Computed values

| crystal | symmetry | system | measured | theory | result |
|---|---|---|---|---|---|
| NpAl2 | P6/mmm | - | NpAl2 (cubic Laves phase (MgCu2 type), Fd-3m): ordered moment 1.5 μB (for Np, neutron diffraction or Mössbauer) | HSE06 | average DOS within approximately ±0.4 eV of the Fermi level 0.529 states/eV per atom; DOS spin polarization near EF 15.05 %; highest spin moment of any atom 3.802 μB |
| TiCo2CuAl2 | Amm2 | - | - | MS-PBEl | average DOS within approximately ±0.4 eV of the Fermi level 0.536 states/eV per atom |
| Zr3Ti3CN2 | P-31m | superlattice with 2/2 periodicity | - | r2SCAN | average DOS within approximately ±0.4 eV of the Fermi level 0.697 states/eV per atom; DOS spin polarization near EF -4.49 %; highest spin moment of any atom 0.121 μB |
| CeGdNiZn3 | Pmm2 | superlattice with 1/1 periodicity | - | v2-sregTM | average DOS within approximately ±0.4 eV of the Fermi level 1.331 states/eV per atom; DOS spin polarization near EF 21.49 %; highest spin moment of any atom 6.868 μB |